DFT results

Formula & Symmetry & Functional & Remark & Formation energy referenced to the P63/m phases of YH$_{3}$O$_{3}$ and InH$_{3}$O$_{3}$ [meV per atom] \\
\hline
hexagonal InYH$_{6}$O$_{6}$ & P$\bar{6}$ & r2SCAN & doubtful: it includes the strain energy of another functional's geometry & 19.33 \\